Within r2SCAN on r2SCAN+rVV10 geometries, the adsorbed product of the step O-H* + W(NtBu)2(NMe2)2 → O-W(NtBu)2(NMe2)* + HNMe2 on (-111)-oriented monoclinic HfO2 after surface hydroxylation (2.3 × 10¹⁴ terminal and 2.3 × 10¹⁴ bridging OH groups/cm²) (areal coverage of 0.76 per square nanometer) (remark: the product may have lower forms) is found to have a shift of the vacuum level by the adsorbate (relative to the adsorbate-free surface) of -0.68 eV.
Within r2SCAN on r2SCAN+rVV10 geometries, intact adsorbed Mo(NtBu)2(NMe2)2 on amorphous Al2O3 with 7.2 OH groups/nm² (areal coverage of 0.45 per square nanometer) (remark: one small patch, and a learned potential made the glass; the surface is metastable, as it has a lower form; at best metastable, as a reacted form is lower; a bond of the surface opens) is found to have a shift of the vacuum level by the adsorbate (relative to the adsorbate-free surface) of -0.82 eV.